TaAs (I41md), freestanding NW (wire axis ∥ [110], D = 1.62 nm), wire stoichiometry Ta29As29, 58 atoms in the 1D unit cell
functional: DFT (r2SCAN)
fractional coordination loss 1 − ⟨Z⟩/Z_bulk of the ideal cut (neighbors within 3.13 Å): 14 %
undercoordinated atom fraction (as cut, before relaxation): 45 %

Cu2Al3 (P-3m1), freestanding NW (wire axis ∥ [10-10], D = 0.74 nm), wire stoichiometry Al13Cu8, 21 atoms in the 1D unit cell
functional: DFT (r2SCAN)
fractional coordination loss 1 − ⟨Z⟩/Z_bulk of the ideal cut (neighbors within 3 Å): 31 %
undercoordinated atom fraction (as cut, before relaxation): 86 %

Os2Al3 (I4/mmm), free-standing 0.47 nm diameter [100] nanowire, 4 atoms per repeat, as Al2Os2
functional: DFT (r2SCAN)
fractional coordination loss 1 − ⟨Z⟩/Z_bulk of the ideal cut (neighbors within 3.2 Å): 50 %
undercoordinated atom fraction (as cut, before relaxation): 100 %